We ran r²SCAN on AgTaP$_{2}$O$_{6}$(P$_{2}$O$_{7}$) [#19] (remark: signs depend on the cell's orientation) and found that its electrons' part of the Pockels coefficient (r52) is 0.03 pm/V, its electrons' part of the Pockels coefficient (r63) is 0.03 pm/V and its electrons' part of the Pockels coefficient (r41) is 0.03 pm/V.